Computed values

Compound & Method & Remark & Site-to-site jump frequency per path along the second-easiest direction at 25 °C [s⁻¹] & Site-to-site jump frequency per path along the second-easiest direction at 100 °C [s⁻¹] & Site-to-site jump frequency per path along the second-easiest direction at 250 °C [s⁻¹] & Site-to-site jump frequency per path along the second-easiest direction at 400 °C [s⁻¹] \\
\hline
a single N adatom on W(211) & transition-state theory on PBEsol & the same calculation in r2SCAN+rVV10 missed its lab check on barriers & 2.4e-07 & 0.0021 & 63 & 20000 \\